Calculated properties

[GFN1-xTB (tight binding)] B1 AgCl, biaxial ε∥ = +1%, (001) plane: elastic strain energy = 1.449 meV per atom, direction-averaged in-plane stress σip (positive for tension) = 1.034 GPa
[DFT-PBEsol] AlBN2 (P3m1), biaxial ε∥ = -1.2%, (0001) plane: elastic strain energy = 4.347 meV per atom, direction-averaged in-plane stress σip (positive for tension) = -7.020 GPa
[PET-OMAD-S (machine-learned potential)] Ni4YB (P6/mmm), biaxial ε∥ = +3.6%, (10-10) plane: elastic strain energy = 27.74 meV per atom, direction-averaged in-plane stress σip (positive for tension) = 9.782 GPa
[GFN1-xTB (tight binding)] Ga4PAs3 (I-42m), -1.5% biaxial strain in the (001) plane: elastic strain energy = 3.090 meV per atom, direction-averaged in-plane stress σip (positive for tension) = -1.427 GPa
[optB88-vdW] GeSb2SeTe3, nanosheet, +4% equibiaxial in-plane strain: elastic strain energy = 22.00 meV per atom, average in-plane stress (tensile positive) = 3.588 N/m
[PET-OMat-S (machine-learned potential)] Nb2CN (P4/mmm), [001]–[110] shear strain: +4.5%: elastic strain energy = 6.879 meV per atom, shear stress = 4.364 GPa
[PET-OMAD-S (machine-learned potential)] Zn4Cu4AsP3 (P-43m), biaxial ε∥ = -3%, (001) plane: elastic strain energy = 6.172 meV per atom, direction-averaged in-plane stress σip (positive for tension) = -2.463 GPa
[PET-OMat-S (machine-learned potential)] NbHf3O8 (P-4m2), biaxial ε∥ = +2%, (001) plane: elastic strain energy = 14.78 meV per atom, direction-averaged in-plane stress σip (positive for tension) = 10.30 GPa
[DFT-PBE] CuAu-type GaInAs2, biaxial ε∥ = +0.75%, (001) plane: elastic strain energy = 0.685 meV per atom, direction-averaged in-plane stress σip (positive for tension) = 0.615 GPa
[MACE-MPA-0 (machine-learned potential)] NbZrHf2O8 (Pmm2), biaxial ε∥ = +2.4%, (010) plane: elastic strain energy = 9.673 meV per atom, direction-averaged in-plane stress σip (positive for tension) = 5.264 GPa
[DFT-PBE] InScNP (P3m1), +1.5% biaxial strain in the (0001) plane: elastic strain energy = 4.389 meV per atom, direction-averaged in-plane stress σip (positive for tension) = 2.396 GPa
[DFT-PBE] Cd4Ca4As3PCl4 (P-6m2), +1% biaxial strain in the (0001) plane: elastic strain energy = 1.544 meV per atom, direction-averaged in-plane stress σip (positive for tension) = 0.989 GPa
[rigid-ion Morse (force field)] GeSi2O6 (C222), biaxial ε∥ = +1%, (100) plane: elastic strain energy = 1.789 meV per atom, direction-averaged in-plane stress σip (positive for tension) = 1.928 GPa
[DFT-PBEsol] SrCaTi2O6 (I-42m), +0.8% biaxial strain in the (001) plane: elastic strain energy = 1.244 meV per atom, direction-averaged in-plane stress σip (positive for tension) = 2.475 GPa
[MACE-MPA-0 (machine-learned potential)] PtSSe, nanosheet, -1.5% equibiaxial in-plane strain: elastic strain energy = 4.804 meV per atom, average in-plane stress (tensile positive) = -1.387 N/m
[MACE-MPA-0 (machine-learned potential)] Fe2Co3Ni3 (P4mm), +3% biaxial strain in the (110) plane: elastic strain energy = 20.80 meV per atom, direction-averaged in-plane stress σip (positive for tension) = 9.527 GPa